First-principles data

| Compound | System | Method | Remark | Result |
|---|---|---|---|---|
| amorphous InGaZnO4 | O atom (neighbours Ga at 1.83 Å (which has 4 O), In at 2.18 Å (6 O), In at 2.21 Å (6 O); 3.71 Å from the defect) at an O vacancy holding one H (charge -1; as H on metal; the missing O was bonded to 1 In and 2 Ga; nearest metals Ga at 1.5 Å, Zn at 1.6 Å, Zn at 2.3 Å, Ga at 2.5 Å and Ga at 3.0 Å) | r²SCAN | not checked against measurements; a learned potential made the glass; metals trap two of the electrons, and in HSE06 such forms are almost never as stable as charge +1; without the cell's charged background, about 0.2 eV higher per unit of positive charge; with the core hole its sign may differ | initial-state chemical shift of the O 1s binding energy from its mean in the defect-free film -0.02 eV; O 1s binding energy shift in the initial-state approximation, relative to the same atom without the defect 0.56 eV |
| SiOCH model surface of methylated a-SiO₂ (2.8 Si-CH₃/nm², 1.4 OH/nm²) | bis(diethylamino)silane adsorbed, surface cell area 1.45 nm², p = 10 Pa | transition-state theory on optB88-vdW//r²SCAN+rVV10 | not checked against measurements; one patch of a glass that a learned potential made; the slab may have a lower form | log10 θeq of the intact molecule at 250 °C, neglecting reactions -3.8 |